Calculated properties

Compound; Symmetry; Method; Remark; Result
YIn2SbTe6; Pm, monoclinic; rev-vdW-DF2; doubtful: it includes the strain energy of another functional's geometry; enthalpy of formation -0.5 eV per atom
Al4BSb5; Imm2; PET-OMAD-S (machine-learned potential); -; Debye temperature derived from elastic moduli 283.2 K